Computed values

- (01-12) Rb4CdBr6 surface (R-3c), top layer half a layer of Rb, then Br, from the bulk band edges: r²SCAN+rVV10 E_vac − E_VBM 5.03 eV
- zinc-blende gallium arsenide (F-43m), (Zn_Ga–Zn_Ga) defect complex: r²SCAN E_b (energy released on pairing) for (Zn_Ga–Zn_Ga)[2-] formed from Zn_Ga[-] + Zn_Ga[-] -0.29 eV
- PrCuSi (P63/mmc), neutral point defect V_Cu, Cu-rich: r²SCAN formation energy 1.23 eV
- (110) HgBeSe2 surface (I-42d), top layer Se, then HgBe, from the bulk band edges: r²SCAN E_vac − E_VBM 5.77 eV
- HfNb3O6 (R-3), point defect C_O, Wyckoff site 18f, x = 0.02, y = 0.2, z = 0.67: HSE06 (-/2-) thermodynamic transition level above the valence band edge 1.06 eV, (-/2-) thermodynamic transition level below the conduction band edge 0.95 eV
- (110) luzonite Ga3AlAs4 surface, top layer GaAlAs2, then Ga2As2, from the bulk band edges: HSE06 E_vac − E_VBM 5.41 eV
- dysprosium niobate (I41/a), point defect Zr_Dy: HSE06 (remark: further charges may be stable; 4f levels left out) (+/0) thermodynamic transition level above the valence band edge 4.48 eV, (+/0) thermodynamic transition level below the conduction band edge 0.98 eV
- (101) Nd2Ni2Al surface (Immm), top layer half a layer of Ni, then Nd: r²SCAN E_surf 1.34 J m⁻²
- Ba3(CO3)Cl4 (Pnma), (001) surface, ending in Cl over Ba, from the bulk band edges: r²SCAN E_vac − E_VBM 5.90 eV
- (010) Sr2Al6O11 surface (Pnnm), top layer SrO2, then Sr, from the bulk band edges: r²SCAN E_vac − E_VBM 4.76 eV
- CaIn2F8 (C2/m), point defect In_Ca, under the most favorable growth conditions for the defect: r²SCAN with HSE06 band edges formation energy at the VBM for charge state +1 -5.19 eV, formation energy at the VBM for charge state 0 0.85 eV, formation energy at the VBM for charge state -1 6.98 eV
- EuZrSe3 (Pnma), manganese dissolved at low concentration: r²SCAN (remark: it replaces Zr) ΔH_soln (at solute saturation) 0.45 eV, volume difference relative to the pure host -0.5 Å³ per solute atom, impurity moment μ_imp 4.3 Bohr magnetons